Simulation summary

Crystal  Method  Remark  Energy of the proposed path's top above the adsorbed reactant [eV]
the reaction Ti(NH)Br4* → Ti(HBr)NBr3* on N/Ti-terminated TiN(100)  RPBE//rev-vdW-DF2  no saddle was found on the path; the top lies below the separated reactants or products  1.31